Calculated properties

Ba2TiSe4 (P21/m), neutral missing Ba atom (11-fold site), 28-atom cell by r²SCAN → calculated largest spacing between adjacent energy levels near the Fermi level 1.950 eV, calculated HOMO-LUMO gap 0.000 eV